{"compound": "NiCuAl", "space_group": "P3m1", "method": "PBEsol", "calculated energy gap [eV]": 0.00}
{"compound": "GaB₂P₃", "space_group": "Cmc2₁", "method": "PBEsol", "remark": "doubtful: the gap is so narrow that the bands may be crossed or inverted", "calculated energy gap [eV]": 0.03}
{"compound": "CaTiMoO₆", "space_group": "P312", "method": "r2SCAN", "calculated energy gap [eV]": 3.00}
{"compound": "ordered Mg₀.₂₅Hg₀.₇₅Se", "space_group": "Pm", "system": "fixed MgHg₃S₄ cell", "method": "PBEsol", "calculated energy gap [eV]": 0.20}
{"compound": "YAlO3", "space_group": "R-3c", "method": "PBE", "calculated energy gap [eV]": 5.12}
{"compound": "zinc telluride", "space_group": "P6₃mc", "system": "initial space group P63mc, form 1", "method": "HSEsol", "calculated energy gap [eV]": 2.14, "measured": "ZnTe (F-43m): band gap = 2.26 eV (298 K)"}
{"compound": "In3GaO6", "space_group": "R3", "system": "+2% biaxial strain in the (0001) plane", "method": "HSE06@PBE", "calculated energy gap [eV]": 2.65}
{"compound": "GeSi₂", "space_group": "Cm", "system": "uniaxial strain ε = +1.5% along [001]", "method": "HSE06", "calculated energy gap [eV]": 0.96}
{"compound": "ordered WSSe₀.₇₅Te₀.₂₅", "space_group": "Pm", "method": "GW (G0W0@PBE)", "calculated energy gap [eV]": 1.27}
{"compound": "ordered Al₀.₅Ga₀.₅N", "space_group": "P6̄m2", "method": "r2SCAN+rVV10", "calculated energy gap [eV]": 1.97}
{"compound": "PbCd₂F₆", "space_group": "I4/mmm", "system": "(001) in-plane biaxial strain of +3%", "method": "LDA", "calculated energy gap [eV]": 2.17}
{"compound": "Sc₆InN₇", "space_group": "Immm", "method": "PBEsol", "calculated energy gap [eV]": 0.28}
{"compound": "ordered Ge₀.₂₅Si₀.₇₅", "space_group": "C2/m", "system": "at p = 2 GPa", "method": "r2SCAN", "calculated energy gap [eV]": 0.69}
{"compound": "ordered PdSe₀.₅Te₀.₅", "space_group": "P6̄m2", "system": "(112̄0) in-plane biaxial strain of +2%", "method": "LAK", "calculated energy gap [eV]": 0.00}
{"compound": "ordered Ca₀.₅Sr₀.₅ZrO₃", "space_group": "P4/mmm", "system": "at p = 20 GPa", "method": "HSE06@PBE", "calculated energy gap [eV]": 5.43}
{"compound": "TaNbC", "space_group": "P3̄m1", "method": "r2SCAN", "calculated energy gap [eV]": 0.00}